Compound, Symmetry, System, Functional, Result
CaAu₄Al₈Si, P4mm, "Vac_Au⁰ center (site 3 of 4), cell size N_atoms = 28", r2SCAN+rVV10, density of states within about 0.4 eV of the Fermi level 0.271 states/eV per atom
Ca2Ru2O7, I41/amd, -, r2SCAN meta-GGA, density of states within about 0.4 eV of the Fermi level 0.648 states/eV per atom
Ta₂W₂MoSi₁₀, Fmm2, "substitutional vanadium on the tantalum site (site 1 of 2), substitution level 1/6", r2SCAN meta-GGA, density of states within about 0.4 eV of the Fermi level 0.214 states/eV per atom
ZrPd₉Au₂, P4/mmm, "Ag_Au center, substitution level 1/4", r2SCAN+SOC, density of states within about 0.4 eV of the Fermi level 0.791 states/eV per atom
Ag₅Bi₂O₆, P-31m, "Mn_Ag center (3-fold site), substitution level 1/15", HSE06 hybrid DFT, density of states within about 0.4 eV of the Fermi level 0.002 states/eV per atom; net spin moment of the cell 3 μB; largest spin moment on one atom 2.485 μB
Ba₆Pt₂PdAu, R3, "Ni_Pt center (site 1 of 2), substitution level 1/6", DFT (PBEsol), density of states within about 0.4 eV of the Fermi level 0.602 states/eV per atom
Lu₄CO₃, Pm-3m, -, HSE06 hybrid DFT, density of states within about 0.4 eV of the Fermi level 0.222 states/eV per atom
Mg15Y, P-6m2, "Li substituting for Mg (site 5 of 5), 1 in 30", DFT (PBEsol), density of states within about 0.4 eV of the Fermi level 0.495 states/eV per atom
AgCuGa4, P4/mmm, "Pb substituting for Ag, 1 in 4", DFT (PBEsol), density of states within about 0.4 eV of the Fermi level 0.298 states/eV per atom
ScZrGa4, F-43m, -, HSEsol, density of states within about 0.4 eV of the Fermi level 0.325 states/eV per atom
B20 PtAl, -, "Zn_Pt center, substitution level 1/16", DFT (PBEsol), density of states within about 0.4 eV of the Fermi level 0.136 states/eV per atom
Ag₂Cu₃Al₂, P3m1, "In_Al center (site 3 of 4), doped with 25% indium", r2SCAN meta-GGA, density of states within about 0.4 eV of the Fermi level 0.229 states/eV per atom